DFT results

palladium(II) disulfate (PdS2O7) in P2_1/c, (12-1)-oriented surface, terminated by a half layer of O over 2 O, a half layer of O and SO2, from the bulk band edges by r2SCAN → electron affinity 5.99 eV
3R-molybdenum ditelluride, v_Te^{0}, Wyckoff position 3a at (0, 0, 0.25), Te-rich limit by r²SCAN+rVV10 → unrelaxed formation energy 3.10 eV, change of net moment 0.0 μB
BaVN2 in Cmce, (021) surface, ending in VN2 over BaV, from the bulk band edges by HSE06 → ionization potential 3.09 eV
iron trigallide (FeGa3) in P4_2/mnm, Si_Ga, 8j, frac. coords. 0.34 0.34 0.26 by r²SCAN with HSE06 band edges → transition level above valence band (+1/0) 0.87 eV, transition level below conduction band (+1/0) 0.10 eV
bismuth oxyselenide (Bi2O2Se) in C2/c, Sn_Bi by r²SCAN+rVV10 with HSE06 band edges → zero phonon line (hole capture at charge -1) 1.02 eV, relaxation energy (hole capture at charge -1) 0.48 eV, mean phonon energy (hole capture at charge -1) 30 meV, lower bound on the Huang Rhys factor (hole capture at charge -1) 15.7, classical barrier to nonradiative capture (hole capture at charge -1) 0.16 eV, emission peak if radiative (hole capture at charge -1) 0.54 eV
ZnSr2AsP in Cmc2_1, (100)-oriented surface, terminated by ZnSr2AsP over ZnSr2AsP, from the bulk band edges by HSE06 → ionization potential 3.74 eV
silver nitrate (AgNO3) in R3c, (11-20)-oriented surface, terminated by O over O and O by r2SCAN → tensile surface stress averaged over directions 0.2 N/m
NaCl-type magnesium selenide, v_Se by r²SCAN with HSE06 band edges (remark: further charges may be stable) → transition level above valence band (+2/+1) 1.88 eV, transition level below conduction band (+2/+1) 0.78 eV, transition level above valence band (+1/0) 2.20 eV, transition level below conduction band (+1/0) 0.46 eV